DFT results

## BaYCuSe3 (Cmcm), bands: hse06, direction: fastest, kelvin: 300, field: 100, length: 50, mass: 0.44
ensemble Monte Carlo (on r2SCAN's valleys corrected by HSE06, with an input set by hand) results
remark: with an input chosen by hand
transient electron drift velocity averaged over the initial 50 nm at 100 kV/cm: 0.43 10⁷ cm/s
electron drift mobility in the field direction from Monte Carlo simulation: 46 cm²/(V s)

## Y2CoSn6 (Cmmm)
r2SCAN, with independent particles results
film extinction coefficient at 248 nm: 2.64
n (film, λ = 248 nm): 1.55

## Nb2Mn3Ir (P63/mmc)
r2SCAN results
crystallographic density Dx: 10.10 g cm⁻³
formation energy with respect to competing phases: 5 meV atom⁻¹
atomisation energy per atom: 5.24 eV per atom
electronic density of states at the Fermi level N(EF): 0.64 per eV per atom

## TaMo7 (C2/m)
r2SCAN results
bulk modulus: 265 GPa

## Sc3PS2 (Immm)
r2SCAN results
electrical resistivity due to phonon scattering at room temperature in the direction of highest conductivity, calculated with r²SCAN: 16.02 μΩ·cm

## N-Nb2O5 (C2/m)
r2SCANh results
remark: without LO-TO splitting
top zone-centre optical mode: 1037 cm^-1
experiment: Nb2O5 (H, P2/m): highest zone-centre phonon 995 cm⁻¹ (298 K)

## TaOs2 (I41/amd)
r2SCAN results
net magnetic moment μ: 0.0 μ_B/atom

## Ca2InN (Cmcm)
r2SCAN results
bulk modulus: 48 GPa

## Cu2Ga2Te3Se (C2)
r2SCAN results
κL along a at room temperature (BTE, r2SCAN): 9.31 W/m·K
lattice contribution to the thermal conductivity along b at room temperature (Boltzmann transport, r2SCAN meta-GGA): 8.70 W/m·K
κL,c(300 K) from DFT (r2SCAN) + phonon BTE: 8.80 W/m·K
cutoff MFP giving half of the total lattice thermal conductivity at room temperature by the BTE with the r2SCAN meta-GGA: 130.8 nm
mean κ_lat at room temperature with no phonon–isotope scattering (r2SCAN phonon BTE): 9.10 W/m·K
Γ_4ph/Γ_total of heat-carrying phonons at room temperature (r2SCAN, BTE): 13.3 %

## Pm3Nb2N6 (I4/mmm), (100) surface
r2SCAN results
work function: 2.5 eV

## Ag2SnTeS2 (Imm2)
r2SCAN results
ΔEf: -0.3 eV per atom

## YCu2Ge2 (I4/mmm)
r2SCAN results
crystallographic density Dx: 7.19 g cm⁻³
formation energy with respect to competing phases: -46 meV atom⁻¹
atomisation energy per atom: 4.49 eV per atom
electronic density of states at the Fermi level N(EF): 0.22 per eV per atom